Computed values

| compound | system | functional | remark | ⁶⁷Zn NQCC (C_Q) [MHz] |
|---|---|---|---|---|
| InGaZnO4 (amorphous, low density, 5.53 g/cm³) | Zn atom (bonded to 4 O; 3.82 Å from the defect) at an O vacancy (charge +2; the missing O was bonded to 2 In and 1 Ga; nearest metals In at 2.2 Å, Ga at 2.3 Å, In at 2.4 Å, In at 3.3 Å and Ga at 3.6 Å) | LAK on r2SCAN geometries | such values missed their lab check; a learned potential made the glass | 20.9 |